Simulation summary

scalar-relativistic LDA predicts that an isolated Nb⁰–I⁰ atom pair (lowest electronic state found, relative to the separate atoms) (remark: not checked against measurements) has an energy relative to the separated atoms at R = 0.35 Å of 8416.0 eV, an energy relative to the separated atoms at R = 0.4 Å of 5774.5 eV, an energy relative to the separated atoms at R = 0.45 Å of 4145.5 eV, an energy relative to the separated atoms at R = 0.5 Å of 3084.6 eV, an energy relative to the separated atoms at R = 0.6 Å of 1776.4 eV and an energy relative to the separated atoms at R = 0.7 Å of 1031.1 eV.